Compound; Symmetry; Method; Volume per atom [Å^3/atom]
Na3AuTe2; R-3c; PET-OMat-S (machine-learned potential); 32